Calculated properties

r2SCAN ΔSCF on r2SCAN+rVV10 geometries predicts that a Si atom (in a molecule with no bond to the surface; bonded to O and 3 C) of intact adsorbed SiMe3(OMe) on Ru(0001)-(2×2) with 0.25 ML of O in hcp sites (coverage 0.99 per nm²) (remark: its lab check passed, but had no case like this; the hole is probably overscreened in this small cell) has a Si 2p3/2 core-level binding energy relative to EF (calibrated against one experimental peak) of 100.99 eV.
rev-vdW-DF2 predicts that the reaction Rh(cod)(Cp)* → Rh(cyclo[CH2CH2CHCHCH2CHCHCH])(Cp)* + H* on Rh(111) precovered with 7.6 CO per nm² (1.57 nm² cell, cod: 1,5-cyclooctadiene) (remark: this method missed its lab check on clean surfaces' barriers; the barrier may be too high, as the path starts above the reactants' lowest state) has an activation energy from the adsorbed reactant of 1.11 eV and a transition-state destabilisation relative to the clean surface, both energies referenced to the gas (positive = less stable) of -0.67 eV.
RPBE on r2SCAN geometries gives the recoil ejection of O from the surface of 2×1-reconstructed Si0.5Ge0.5(100) with one H on each dimer atom, modified by adding O at 6.5 per nm² (kick along the outward normal to the O atom, which has 1 O-Ge and 1 O-Si bonds to the surface and lies 1.23 Å below the highest atom, 1.22 nm² cell at 0 K) (remark: not checked against measurements) an unrelaxed removal energy of neutral O (all atoms fixed) of 7.34 eV.
harmonic transition-state theory on r2SCAN+rVV10//rev-vdW-DF2 predicts that the reaction Si2Cl6* → SiCl2SiCl3* + Cl* on Si-terminated CoSi2(111) precovered with 5.4 CH2CHCH2 per nm² (1.12 nm² cell) (remark: the same calculation in rev-vdW-DF2 missed its lab check on clean surfaces' barriers; the barrier may be too high, as the path starts above the reactants' lowest state; the surface itself rearranges; the layer rearranges into a higher form than its reference, and a lower one may exist; the barrier may be too low, as DFT didn't follow the whole path; may be too fast, as any rise to the separated fragments isn't counted) has a log10 of the probability of reaction per impinging gas molecule at 300 °C, provided the layer does not block it of -13.0.
DFT-HSE06 gives CH at the Se site of a free-standing CdI2-type (1T) HfSe2 monolayer (remark: depends on the cell's size; not checked against measurements) a formation energy when neutral (from graphite, H2 gas and solid Se) of 3.23 eV.
LAK on r2SCAN geometries gives a Zn atom (neighbours O at 1.93, 1.97, 2.01 and 2.02 Å; nearest metal In at 3.07 Å; 2.23 Å from the defect) at an O vacancy (charge +2; the missing O was bonded to 2 In and 1 Zn; nearest metals Zn at 2.2 Å, In at 2.3 Å, In at 2.9 Å, Ga at 3.0 Å and In at 3.6 Å) in amorphous oxide with a metal composition of In:Ga:Zn = 10:1:1 (remark: such values missed their lab check; a learned potential made the glass) a ⁶⁷Zn NQCC (C_Q) of 27.7 MHz and an electric-field-gradient (EFG) asymmetry η of 0.23.
HSE06 ΔSCF on r2SCAN geometries predicts that a Ga atom (neighbours O at 1.85, 1.88 and 1.92 Å; H at 1.59 Å; nearest metal Ga at 3.16 Å; 1.59 Å from the defect) at an O vacancy holding one H (charge +1; as H on metal; the missing O was bonded to 2 Ga and 1 Zn; nearest metals Ga at 1.6 Å, Zn at 2.4 Å, Ga at 2.4 Å, Ga at 3.1 Å and Ga at 3.1 Å) in a-Ga-Zn-O (cation ratio Ga:Zn = 2:1) (remark: not checked against measurements; a learned potential made the glass; without the cell's charged background, about 0.2 eV higher per unit of positive charge) has a Ga 2p binding energy relative to the average for gallium in the defect-free film of 0.57 eV.
r2SCAN+rVV10 gives a free-standing 6-cation-layer film of hexagonal P-3m1 La2O3 with (10-11) faces (indexed on a 3.9 × 3.9 × 6.1 Å cell, 2×1 cell, with 3 H2O taken up on each face per 55 Å² cell) (remark: not checked against measurements; sensitive to the arrangement of H; the k-mesh can miss a band edge) a VBM depth below the mean vacuum level of the two faces of 5.36 eV, an Eea averaged over the two sides of 1.09 eV and a calculated energy gap (counting any surface states) of 4.26 eV.
PBEsol ΔSCF on r2SCAN geometries gives the Be_Ga–Cl_O complex in beta-gallium oxide (C2/m, monoclinic) (charge 0, on the Ga site with 4 O at 1.84 to 1.87 Å and the O site with 3 Ga at 1.84 to 1.94 Å, atom: O with 1 Be at 1.63 Å and 3 Ga at 2.04 to 2.06 Å, 1.6 Å from the defect) (remark: such values missed their lab check) an O 1s BE shift referenced to the same crystallographic site in the pristine host of -0.36 eV and a ΔEB(O 1s) relative to the perfect-crystal O site average of -0.25 eV.
DD-PBE0 on HSE06 geometries gives the Zr_Y–H_i complex in cubic yttrium oxide (charge -1, spin 1/2, on the Y site with 6 O at a mean 2.28 Å, about C1 symmetry, nucleus: Zr with 6 O at 2.15 to 2.26 Å, part of the defect and with the most spin) (remark: hardly checked against measurements for such a metal; the orbital term is left out, and may be large; the isotropic part lacks core polarization) an anisotropic component (A∥ − A_iso)/2 of the ⁹¹Zr hyperfine tensor of -9.88 MHz.
HSE06+D3(BJ)//r2SCAN+rVV10 gives a single Zn adatom on Si(100)-(2×1), with one H on each dimer atom (remark: the same calculation in r2SCAN+rVV10 missed its lab check on metal adatoms; D3's coefficients switch near this geometry) an energy change on adsorbing an isolated atom on the surface (negative if bound) of -0.461 eV.
RPBE on r2SCAN geometries predicts that In on N's site in VN (P-6m2) (remark: not checked against measurements; a structure wasn't relaxed in its final electronic state) has an E_sol(In) vs. bulk In and N2 of 12.45 eV.
DFT-r2SCAN gives an In atom (with a share of the trapped electrons; neighbours O at 2.10, 2.20, 2.27, 2.40 and 2.53 Å; nearest metal In at 3.00 Å; 1.9 Å from the defect) at an O vacancy (charge 0; the missing O was bonded to 3 In and 1 Ga; nearest metals In at 1.9 Å, In at 2.1 Å, In at 2.4 Å, Ga at 2.4 Å and Ga at 3.7 Å) in amorphous oxide with a metal composition of In:Ga:Zn = 3:2:1 (remark: such values missed their lab check, which had only other elements; a learned potential made the glass; it may ionize in a larger cell; the sign means little, as η is near 1) a ¹¹⁵In NMR quadrupolar coupling parameter C_Q of 325 MHz and an electric-field-gradient (EFG) asymmetry η of 0.87.
r2SCAN + one-dimensional multiphonon theory with HSE06 coupling gives the H_i–H_i complex in beta-silicon nitride (P63/m, hexagonal) (net spin 0 μB at charge +2 and 1 μB at charge +1) (remark: one charge is never the lowest (negative U); the pair isn't bound at some charges; one vibration describes it poorly; such values missed their lab check badly, and real capture can be far faster) a direct MPE hole capture cross section at room temperature (initial charge +1) of 3.3e-21 cm².
DFT-r2SCAN predicts that B on Si's site next to B on Si's site in 3C-SiC (F-43m) (3C polytype, charge 0, Cs symmetry, local vibrational mode: the 2nd highest of 4, mostly of atoms other than the defect's B and B, in a phonon gap) has a kinetic energy fraction of the mode localized on the larger contributor of the 2 C neighbors at 1.71 Å from the defect B of 0.30, a kinetic energy fraction of the mode localized on the smaller contributor of the 2 C neighbors at 1.71 Å from the defect B of 0.18, a fraction of the mode's kinetic energy on a C atom 1.97 Å from the defect's B atom of 0.12, a fraction of the mode's kinetic energy on a C atom 1.60 Å from the defect's B atom of 0.03 and a modal KE fraction on the defect B with the smaller d_min(B–C) of 0.03.
CCSD(T)//ωB97X-D3(BJ) gives the gas-phase dissociation IrCp(NH3) → IrCp + NH3 (remark: not checked against measurements) a bond dissociation energy at 0 K of 1.64 eV.
rev-vdW-DF2 predicts that the reaction AlH2(Me-amd)* → AlH2* + Me-amd* on Al-terminated NiAl(100) (Me-amd: N,N'-dimethylacetamidinate) (remark: this method puts whole depositions too far uphill) has a reaction energy E_rxn, non-interacting separate adsorbates of 0.18 eV.
r2SCAN with semicore states gives an O atom (bonded to 1 In, 1 Ga and 1 Zn at 1.83 to 2.06 Å) in amorphous oxide with a metal composition of In:Ga:Zn = 1:3:6 (defect-free, quenched sample 5) (remark: such values missed their lab check; a learned potential made the glass) a ¹⁷O QCC (C_Q) of 3.39 MHz.
rev-vdW-DF2//r2SCAN+rVV10 gives the etch step (*O)3Si(OH) + HF(g) + HF(g) → (*O)3SiF + HF(g) + H2O(g) (HF replacing OH, with a second HF as the proton's relay) on α-cristobalite SiO2(101) with 4.9 single silanols per nm² (1.63 nm² cell) (remark: not checked against measurements) a pre-reaction coadsorption energy of both molecules, negative when bound of -1.24 eV.
DD-r2SCAN gives Ga on Zn's site next to interstitial O in InGaZnO4 (P2/m) (with its cations ordered, net spin 0 μB at charge +1 and 1 μB at charge 0, in a metastable form at charge +1) (remark: a lower electronic state was found; one charge is never the lowest (negative U); the pair isn't bound at some charges; one vibration describes it poorly; from an extrapolated curve; such values missed their lab check) a Huang–Rhys factor for lattice relaxation after the charge-state change +1 → 0, evaluated in charge state 0 of 140.
LAK on r2SCAN geometries gives an In atom (bonded to 6 O; 3.39 Å from the defect) at interstitial H (charge -1; as H on metal; nearest metals Zn at 1.7 Å, In at 1.9 Å, In at 2.3 Å, In at 3.1 Å and In at 3.4 Å) in amorphous In-Zn oxide (In:Zn = 5:1) (remark: such values missed their lab check, which had only other elements; a learned potential made the glass; usually not the lowest form at this charge) a ¹¹⁵In NMR quadrupolar coupling parameter C_Q of -265 MHz.
DFT-r2SCAN gives an O atom (bonded to 2 Ga and 2 Zn; 3.99 Å from the defect) at interstitial H (charge +1; as a hydroxyl; nearest metals Zn at 2.4 Å, Zn at 2.5 Å, Ga at 2.6 Å, Zn at 2.7 Å and Ga at 3.4 Å) in amorphous Ga-Zn oxide (Ga:Zn = 1:2) (remark: such values missed their lab check; a learned potential made the glass; includes a lasting rearrangement of the glass) a ¹⁷O QCC (C_Q) of -2.74 MHz and an electric-field-gradient (EFG) asymmetry η of 0.83.
RPBE on r2SCAN geometries predicts that Au interstitial in a-TiB2 (relaxed from the largest voids, mean over sites) (remark: the same calculation in r2SCAN missed its lab check; a learned potential made the glass; the glass settled further at some sites; some hops end in hardly any well; single hops understate the barrier to diffusion) has an Em of the easiest single hop of 2.31 eV and a saddle-point solution energy of the lowest-barrier hop vs. bulk Au of 3.24 eV.
RPBE at r2SCAN's lattice predicts that Si on In's site next to Zn on Ga's site in CuAu-I ordered InGaAs2 (P-4m2) (In and Ga in alternate (001) planes (the real alloy is mostly random), charge 0, C1 symmetry, local vibrational mode: the 3rd highest of 3) has a harmonic vibrational frequency (64-site supercell, single k-point) of 352 cm-1.